First-principles data

Calculations on rhombohedral Ni$_3$Se$_2$ (space group R32, no. 155) with r2SCAN meta-GGA yield a Ni-site V$_{zz}$ of -1.97 ×10²¹ V/m², an asymmetry parameter of the electric field gradient at Ni of 0.98, an absolute value of the nuclear quadrupole coupling constant of nickel of 7.72 MHz, a highest-frequency Ni NQR line of 4.43 MHz, a Se-site V$_{zz}$ of 2.09 ×10²¹ V/m² and an asymmetry parameter of the electric field gradient at Se of 0.00.

With r2SCAN meta-GGA, we obtain for La8CoRhPt2 (space group P2/m) a resistivity–mean free path product along the worst axis of 39.8 ×10⁻¹⁶ Ω m².

With r2SCAN meta-GGA, we obtain for GaNi$_2$Fe$_2$ (space group R$\bar{3}$m, no. 166) a width of the photon-energy range with hyperbolic dispersion of 0.00 eV and an average interband ε₂ between 800 and 2500 nm of 22.

With r2SCAN+U+rVV10, we obtain for SnFe$_2$Br$_8$ (space group C2/m, no. 12) an electron effective mass for density of states calculations of 11 mₑ, an effective density of states for electrons at room temperature of 9.2e+20 cm^-3, an energy difference from the first conduction band to the next with the same spin of 0.14 eV, a hole effective mass of 2.3 mₑ, a hole DOS mass m$_{dh}$ of 3.0 mₑ and a valence-band effective DOS at room temperature of 1.3e+20 cm^-3.